Computed values

CH2–N bond-breaking step CH2N* → CH2* + N* on Al-terminated D023-ZrAl3(110) / r2SCAN+rVV10//rev-vdW-DF2 (remark: not checked against measurements) / reaction energy for separately adsorbed reactants and products: -0.70 eV
the reaction CH3CH* → CH3* + CH* on Mo/Si-terminated tetragonal MoSi2(110) / rev-vdW-DF2 (remark: not checked against measurements) / reaction energy for separately adsorbed reactants and products: -0.46 eV
adsorbed H2O → adsorbed OH + adsorbed H on Ru(10-15) bearing 2.4 Me-amd ligands per nm², 1.69 nm² cell, Me-amd: N,N'-dimethylacetamidinate / r2SCAN+rVV10//rev-vdW-DF2 (remark: not checked against measurements) / reaction energy for separately adsorbed reactants and products: -0.78 eV
reaction Al(dmap)I2* → Al(dmap)I* + I* on Al-terminated NiAl(100), dmap: 1-dimethylamino-2-propoxide / optB88-vdW//rev-vdW-DF2 (remark: this method puts whole depositions too far uphill) / reaction energy for separately adsorbed reactants and products: -0.24 eV
Al(C2H5)2* + CuCl* → Al(C2H5)2Cl* + Cu* on Al/Cu-terminated θ-CuAl2(101) / rev-vdW-DF2 (remark: this method puts whole depositions too far uphill) / reaction energy for separately adsorbed reactants and products: -0.32 eV
hydroxylated wurtzite ZnO(0001) (5.6 bridging OH nm⁻²), reaction OH* + NH3 → NH2* + H2O (surface group's replacement), 1.08 nm² surface cell / ωB97M-V//r2SCAN+rVV10 (remark: not checked against measurements; the polar slab has an unscreened field; the product isn't quite the equation's) / energy of reaction between isolated reactants and isolated products: 0.40 eV / energy of the adsorbed products relative to the separated reactants, before desorption: -0.59 eV / E_des of the gaseous product: 0.99 eV
Ta3N5 in non-crystalline form, reaction Ta-N + HCl → Ta-Cl + H-N of one molecule with one Ta-N bond, single representative site, r(Ta–N) = 2.04 Å, 5 N on the attacked Ta, 4 Ta on the leaving N, angles to the bond 97°/98°/140° / PBE0-D3(BJ) on r2SCAN+rVV10 geometries (remark: the same calculation in r2SCAN+rVV10 missed its lab check on reaction energies; a learned potential made the glass; other bonds change too; the search is unsure in glasses with a metal; the molecule splits at another bond first; the attacked bond doesn't fully break) / net reaction energy E_rxn (reference: molecule in vacuum and empty glass matrix, negative values favorable): 0.82 eV
bond-breaking step CH3OH* → CH2OH* + H* on oxygen-precovered molybdenum (110), 10.7 O nm⁻², surface cell area 1.12 nm² / r2SCAN+rVV10//rev-vdW-DF2 (remark: not checked against measurements; the layer rearranges into a lower form than its reference; the layer has a lower arrangement that the search missed) / reaction energy for separately adsorbed reactants and products: 0.12 eV